Simulation summary

crystal, symmetry, case, method, remark, "binding energy to the dislocation (positive if they attract, Fermi level 0.49 eV above the valence band) [eV]", "binding energy to the dislocation (positive if they attract, Fermi level 2.91 eV above the valence band) [eV]"
SiC, P63mc, "Ta on Si's site at the C core of the basal 90° Shockley partial, 4H polytype, Burgers vector 1/3⟨1-100⟩, line along ⟨11-20⟩, glide plane (0001), core structure: glide set, with the double-period reconstruction, one defect per 12.3 Å of line", HSE06 on r2SCAN geometries, the same calculation in r2SCAN missed its lab check in Si, 0.89, 3.19